Calculated properties

## Mg3Zn2CdS3Se3 (space group P31m), -1.2% uniaxial deformation along [0001]
HSE06@PBE results
computed bandgap: 2.87 eV

## CoPtNi (space group Imm2), +1.5% uniaxial deformation along [100]
LDA results
magnetization M: 0.90 Bohr magnetons per atom